Simulation summary

Calculations on CH3CNCH3 adsorbed on Al/Cu-terminated θ-CuAl2(101) with r²SCAN+rVV10//rev-vdW-DF2 (remark: the same calculation in rev-vdW-DF2 missed its lab check) yield a formation energy (gas-phase references: CH₄, NH₃, H₂) of 2.78 eV.
With r2SCAN, we obtain for P diffusion along the coincidence interface of Ru(0001) with Si-terminated 3C-SiC(111) (4:3 surface unit cells, twist angle 30°, in-plane strain in SiC of 1.4% and 1.4%) (remark: this method missed its lab check; an idealized interface) a ΔE for moving the solute from its most stable bulk Ru site to the segregation site (negative = downhill) of -1.02 eV.
With optB88-vdW//rev-vdW-DF2, we obtain for the reaction Al(C2H5)3* → Al(C2H5)2* + C2H5* on Al-terminated RuAl(100) precovered with 7.4 CO per nm² (1.07 nm² cell) (remark: the same calculation in rev-vdW-DF2 missed its lab check on clean surfaces' barriers; the barrier may be too high, as the path starts above the reactants' lowest state; the surface itself rearranges; the layer rearranges into a higher form than its reference, and a lower one may exist; an earlier saddle may be higher; it binds differently on the clean surface) a TS energy shift, covered minus clean surface, gas-referenced of 0.37 eV.
Calculations on the band of the Si-O stretch of OH bonded to Si (mixed with the bend of OH bonded to Ge; motion of the slab's own bonds; 4 modes per cell) at the reacting site before the step Ge-O-H* + Hf(NMe2)4 → Ge-O-Hf(NMe2)3* + HNMe2 (earlier: GeCl4 binds at O-H and loses Cl as HCl, then H2O replaces the grafted group's Cl with OH, releasing HCl (three times)) on (101) surface of α-cristobalite SiO₂ with 4.9 Q³ silanols/nm² (slab model with a cell area of 1.6 nm²) with rev-vdW-DF2 yield an average length of the stretching bonds of 1.641 Å.
With rev-vdW-DF2, we obtain for an ordered monolayer of the amine C8H19N (R-NH2 → RNH2*, R = octyl) on bare tetragonal SrTiO3(001), TiO2-ended (4.95 molecules per nm², 3 per cell) (remark: this kind of calculation missed its lab check; such tilts were far too large) an average tilt of the tails away from the perpendicular to the surface of 29 deg.
With r2SCAN, we obtain for interphase-boundary diffusion of Cu along coincidence-matched Rh(111)/O-terminated α-quartz SiO₂(0001) (13:4 surface unit cells, twist angle 13.9°, in-plane strain in SiO₂ of -1.5% and -1.5%) (remark: this method missed its lab check; an idealized interface) an activation energy for migration of the Cu–vacancy pair on Rh sites along [1̄01] of 1.95 eV, an activation energy for migration of the Cu–vacancy pair on Rh sites along [12̄1] of 1.95 eV, a Cu interstitial(cy) migration barrier along [1̄01] of 1.24 eV and a Cu interstitial(cy) migration barrier along [12̄1] of 1.24 eV.
Calculations on HfH(NH)(ads) → HfH(ads) + NH(ads) on mixed-terminated (Hf/N) HfN(100) with rev-vdW-DF2 (remark: this method puts whole depositions too far uphill) yield an energy change of the surface reaction, each species adsorbed on its own of 2.25 eV.
With HISS, we obtain for the vacancy–H complex (V_{O}–Hᵢ) in HZO (HfZrO₄) (Pc) (1Hf+2Zr-coordinated O site (mean 2.11 Å), net spin polarization 1 μB in the -2 charge state and 0 μB in the -3 charge state) (remark: a lower electronic state was found; such values missed their lab check) a Franck–Condon energy EFC in final charge state -2, from the ground-state geometry of initial charge state -3 of 1.10 eV, a dimensionless Huang–Rhys coupling constant S for the defect relaxing in charge state -2 from its charge -3 geometry of 40, an accepting-mode phonon energy ħΩ for charge state -2, along the -2/-3 configuration coordinate of 22 meV, a Franck–Condon energy EFC in final charge state -3, from the ground-state geometry of initial charge state -2 of 0.86 eV, a dimensionless Huang–Rhys coupling constant S for the defect relaxing in charge state -3 from its charge -2 geometry of 31 and an accepting-mode phonon energy ħΩ for charge state -3, along the -2/-3 configuration coordinate of 21 meV.
Calculations on the gas-phase dissociative ionization e⁻ + P(NEt2)2(OH) → P(NEt2)2 + OH⁺ + 2 e⁻ with B2GP-PLYP-D3(BJ)//ωB97X-D3(BJ) (remark: not checked against measurements) yield a thermodynamic threshold (T = 0 K) of 16.99 eV.
With RPBE ΔSCF on r²SCAN+rVV10 geometries, we obtain for a C atom (bonded to 3 H and Al; one of 2 alike) of intact adsorbed AlMe2(OiPr) on pristine Al(111) (adsorbed at a surface density of 0.91 × 10¹⁴ per cm²) (remark: its lab check passed, but had no case like this) a binding energy of the C 1s photoemission line (zero at the Fermi level, calibrated using one measured line) of 283.55 eV.
With PBEsol on rescaled r²SCAN geometries, we obtain for an extra Br atom in amorphous W2N (in one cell, at the highest saddle of the easiest endless path, with nearby atoms W 2.37, W 2.38, W 2.43, N 2.46, N 2.50, W 2.92, W 3.00 Å away, without zero-point energy) (remark: not checked against measurements; the glass itself settled at a saddle, which makes this unsure; an unconverged hop may be higher; for H in metallic glasses such barriers are mostly above the measured ones; a learned potential made the glass) a per-atom activation energy of the permeation coefficient with Br₂ gas as the reference state of 5.06 eV.
Calculations on the sublimation Li2(C10H18N3)2(s) → Li2(C10H18N3)2(g) (C10H18N3 has SMILES CN(C)Cc1ccc(CN(C)C)[n-]1) (molecular crystal, space group P21/c, Z = 4 in the primitive cell) with PBE0-D4//rev-vdW-DF2 (remark: the same calculation in rev-vdW-DF2 missed its lab check on differences between like compounds) yield a static-lattice sublimation energy of 115.7 kJ mol⁻¹, a heat of sublimation at 298 K (approximated as static energy − 2RT) of 110.7 kJ mol⁻¹ and a dispersion component (D4) of the static energy of sublimation of 123.9 kJ mol⁻¹.
With HSE06 on r²SCAN geometries, we obtain for a Zn atom (bonded to 4 O; 2.56 Å from the defect) at an O vacancy holding one H (charge +1; as H on metal; the missing O was bonded to 4 Zn; nearest metals Zn at 1.8 Å, Zn at 1.9 Å, Zn at 2.6 Å, Zn at 2.7 Å and Zn at 3.1 Å) in amorphous Ga-Zn oxide (Ga:Zn = 1:5) (remark: such values missed their lab check; a learned potential made the glass) a ⁶⁷Zn quadrupole coupling constant (C_Q) of 23.8 MHz.
With PBEsol, we obtain for the band of the bend of OH bonded to Hf (one mode per cell) at the reacting site before the step O-H* + InMe3 → O-InMe2* + CH4 on hydroxylated m-HfO₂(1̄11) surface (OH coverage: 2.3 nm⁻² terminal, 2.3 nm⁻² bridging) (slab model with a cell area of 1.3 nm²) (remark: not checked against measurements) an integrated IR absorption intensity per cell, polarised along the surface normal of 18 km/mol.
Calculations on the band of the O-H stretch of OH bonded to two Al (the lower in wavenumber of 2 such; one mode per cell) on OH-terminated amorphous Al₂O₃ (7.2 OH nm⁻²) (slab model with a cell area of 1.1 nm²) with PBEsol (remark: not checked against measurements; one small patch, and a learned potential made the glass) yield an integrated IR absorption intensity per cell, polarised along the surface normal of 48 km/mol.
With LC-ωPBE-D3(BJ)/SMD//B3LYP-D4, we obtain for scission of the Sn-O linkage in Sn(OH)₃-OZn(OH)(H₂O)₂, a cluster model for an oxide containing In, Ga, Zn or Sn such as IGZO or ITO, by HF in water (microsolvated by 3 extra waters, 1 mol/L etchant, metal binds the entering ligand first) (remark: this method missed its lab check; the change with temperature is unreliable; the metal has fewer neighbors than in many solids, so may react far more easily than its film; the metal may hold too few waters; ωB97M-V's barriers on metals are below measured ones; forms with a further bridge, which can be much lower, were left out) a log10 of the Eyring rate constant per bond (s⁻¹) at 80 °C and 1 M etchant of 3.5.
Calculations on a Cl atom (in Cl3W; bonded to W, and to 2 Rh of the surface) of the adsorbed product of the step WCl4* → WCl3* + Cl* (earlier: WCl5 dissociates at its bond to Cl) on pristine Rh(111) (adsorbed at a surface density of 1.01 × 10¹⁴ per cm²) with r²SCAN ΔSCF on r²SCAN+rVV10 geometries (remark: its lab check passed, but had no case like this; the product may have lower forms) yield a binding energy of the Cl 2p3/2 photoemission line (zero at the Fermi level, calibrated using one measured line) of 198.84 eV.
Calculations on the reaction O-Zr(C5H5)(NMe2)2* + H2O → O-Zr(C5H5)(NMe2)(OH)* + HNMe2 (co-reactant's ligand exchange; following O-H* + ZrCp(NMe2)3 → O-Zr(C5H5)(NMe2)2* + HNMe2; the grafted Zr is bonded to two O of the surface) on amorphous InGaZnO4 with 6.9 OH per nm² (1.16 nm² cell) with transition-state theory on RPBE//r²SCAN+rVV10 (remark: r2SCAN+rVV10 missed its lab check on barriers; a higher saddle may lie on the way; a lower path may exist; one patch of a glass that a learned potential made; the products lie above the transition state; the saddle may be that of another motion) yield a log10 of the number of barrier crossings per second per free site from the gas at 1 Torr, 100 °C of 0.1, a log10 of the number of barrier crossings per second per free site from the gas at 1 Torr, 200 °C of 0.6, a log10 of the number of barrier crossings per second per free site from the gas at 1 Torr, 300 °C of 0.9, a log10 of the number of barrier crossings per second per free site from the gas at 1 Torr, 400 °C of 1.2, a log10 k_ads→TS (k in s⁻¹) at 100 °C of 8.2 and a log10 k_ads→TS (k in s⁻¹) at 200 °C of 9.3.
With PBEsol, we obtain for the band of the umbrella of CH3 bonded to Si (one mode per cell) at the reacting site after the step SiH3CH3(g) → SiH2CH3* + H* (at the two atoms of one dimer (bare Si and bare Ge)) on clean Si(001)-2×1 (2.4 nm² cell) (remark: not checked against measurements; the product may have lower forms) an integrated IR absorption intensity per cell, polarised along the surface normal of 0.4 km/mol.
With RPBE//rev-vdW-DF2, we obtain for the reaction Pt(CH3)2(Cp)* → Pt(CH3)2* + (Cp)* on Pt(111) (remark: an adsorbate's ring lies on the surface, and has nearly left its metal) a forward barrier Ea,fwd, referenced to the adsorbed reactant of 0.35 eV.
Calculations on the band of the symmetric N-H stretch of NH2 bonded to Si (one mode per cell) at the reacting site after the step Ru(dmbd)(CO)3 → Ru(dmbd)(CO)2* + CO (dmbd = 2,3-dimethylbutadiene) on β-Si3N4(0001) with 6.0 NH2 and 6.0 NH per nm² (1.5 nm² cell) with rev-vdW-DF2 (remark: not checked against measurements; the product may have lower forms) yield an integrated IR absorption intensity per cell, polarised along the surface normal of 0.4 km/mol.
With LAK with a full core hole on r²SCAN geometries, we obtain for an O atom (neighbours Zn at 2.09 Å (which has 4 O), In at 2.17 Å (6 O), In at 2.26 Å (6 O), In at 2.27 Å (6 O), Zn at 2.34 Å (4 O)) in In-Zn-O in the amorphous phase (In:Zn at. ratio 1:3) (defect-free cell from quench 7, reconstructed into a lower-energy geometry, 1 eV spectral smearing, energy scale anchored to the experimental peak of ZnO) (remark: such values missed their lab check; a learned potential made the glass) an O K-edge absorption onset at a cross section of 0.25 Mb of 531.57 eV, a spectral centroid Ec of the oxygen K-edge absorption in the range 528 to 548 eV of 538.24 eV, an O K-edge XAS peak position (1st of 3 peaks) of 533.1 eV, an absorption peak position E_peak at the O K edge (peak 2 of 3) of 535.9 eV and an O K-edge photoabsorption peak location (no. 3 of 3) of 537.7 eV.
With r2SCAN, we obtain for an O atom (bonded to 3 In; 2.98 Å from the defect) at an O vacancy holding two H (charge +2; as one H on metal and a hydroxyl; the missing O was bonded to 2 In and 2 Zn; nearest metals Zn at 1.9 Å, In at 2.4 Å, Zn at 2.7 Å, In at 2.7 Å and Zn at 3.1 Å) in amorphous In-Zn oxide (In:Zn = 1:2) (remark: such values missed their lab check; a learned potential made the glass) an electric quadrupole coupling constant C_Q of the O-17 nucleus of 4.67 MHz and an asymmetry ηQ of the quadrupole coupling tensor of 0.41.
With r²SCAN+rVV10//rev-vdW-DF2, we obtain for bond scission in (CH₃)₂NNH₂* to give N(CH₃)₂* and NH₂* on Ru(0001) with a pre-existing C₂H₅ adlayer of density 4.9 nm⁻² (periodic surface cell of 1.02 square nanometres) (remark: the same calculation in rev-vdW-DF2 missed its lab check on clean surfaces' barriers; the layer has a lower arrangement that the search missed; the barrier may be too high, as the path starts above the reactants' lowest state; the search may have missed a lower arrangement of the layer; any barrier to entering the layer is left out) an energy of the activated complex relative to the reactant in the gas phase of -0.25 eV.
With optB88-vdW//rev-vdW-DF2, we obtain for H atom adsorbed on Ir(211) at a Si precoverage of 3.7 nm⁻² (periodic surface cell of 1.09 square nanometres) (remark: the same calculation in rev-vdW-DF2 missed its lab check on clean surfaces) a reaction energy of formation from gaseous H₂ of -0.65 eV and a change in adsorption energy relative to the clean surface (positive = weaker binding) of 0.07 eV.
With r²SCAN on HSE06 geometries, we obtain for Os incorporated on the Sn sublattice (OsSn) in rutile tin dioxide (charge +3, spin 1/2, about D2h symmetry) a total net spin on oxygen atoms of 0.32 electrons, a total net spin on osmium atoms of 0.63 electrons and a total net spin on tin atoms of 0.06 electrons.
Calculations on Zn_i in amorphous Ga₂O₃ (q = +2, midgap Fermi level, mean over the most stable site in each supercell) with r2SCAN (remark: not checked against measurements; a learned potential made the glass) yield a solution energy with respect to elemental bulk Zn of -2.32 eV and an insertion energy relative to an isolated Zn atom of -3.79 eV.
With ωB97M-V/SMD//B3LYP-D4, we obtain for Si–N bond scission by aqueous HF/H₃PO₄ in the SiN_x model cluster Si(NH₂)(OH)₂-NHSiH₃ (3 additional explicit water molecules, 1 M preassociated etchant, associative pathway) (remark: this method missed its lab check) a Gibbs free energy of the reactant complex relative to the separated reactants at 25 °C of -9.1 kJ mol⁻¹, a Gibbs free energy of the first transition state (Si-O bond formation) relative to the separated reactants at 25 °C of 10.8 kJ mol⁻¹, a free-energy difference at 25 °C (first intermediate, an adduct, minus separated reactants) of -16.0 kJ mol⁻¹, a relative Gibbs energy of TS2 (hydrogen transfer, 25 °C, separated reactants as zero) of -0.4 kJ mol⁻¹, a G(INT2, adduct) − G(separated reactants) at 25 °C of -39.5 kJ mol⁻¹ and a G_rel of TS3 (Si–F formation + H transfer, 25 °C, zero at isolated reactants) of -7.0 kJ mol⁻¹.
With r2SCAN, we obtain for Co diffusing by the vacancy mechanism in rhodium aluminide (RhAl) (Pm3̄m) (substitutional on the Rh site, paired with V_Rh) a net Bader charge of the Co atom in the transition state of -1.44 e, a Co magnetic moment at the saddle point of 1.12 μ_B, a V_rel (saddle point) of -0.2 Å³, a nearest cobalt-aluminum distance at the transition state of 2.53 Å and a nearest cobalt-rhodium distance at the transition state of 2.96 Å.
With HSE06 on r²SCAN geometries, we obtain for brittle cleavage parallel to the (211) crystallographic plane of scandium nitride (ScN) (Fm3̄m) (separated between two adjacent mixed Sc–N layers, originally 0.92 Å apart) (remark: not checked against measurements; may depend on the slab's thickness) a relaxed work of separation W_sep in the 1×1 surface cell (both surfaces combined) of 7.12 J/m^2.
With r2SCAN, we obtain for hafnium disilicide (HfSi₂) (Cmcm) (C49 (axes c < a < b), relaxed uniaxial tension in the [010] direction) a volume strain εV in tension at ε = 15% of 8.7 %, a volume strain εV in tension at ε = 17.5% of 10.0 %, a volume strain εV in tension at ε = 20% of 11.1 %, a volume strain εV in tension at ε = 22.5% of 12.0 %, a volume strain εV in tension at ε = 25% of 12.8 % and a volume strain εV in tension at ε = 27.5% of 13.5 %.
With G0W0@ωB97X-D3(BJ)//ωB97X-D3(BJ), we obtain for gaseous Co(MeCp)(CO)2 (name: dicarbonyl(methylcyclopentadienyl)cobalt) (remark: not checked against measurements) a negative of the energy of occupied level 1 relative to vacuum, counted from the highest, degenerate levels grouped of 7.3 eV, a negative of the energy of occupied level 2 relative to vacuum, counted from the highest, degenerate levels grouped of 7.5 eV, a negative of the energy of occupied level 3 relative to vacuum, counted from the highest, degenerate levels grouped of 8.3 eV, a negative of the energy of occupied level 4 relative to vacuum, counted from the highest, degenerate levels grouped of 9.3 eV, a negative of the energy of occupied level 5 relative to vacuum, counted from the highest, degenerate levels grouped of 9.5 eV and a negative of the energy of occupied level 6 relative to vacuum, counted from the highest, degenerate levels grouped of 9.7 eV.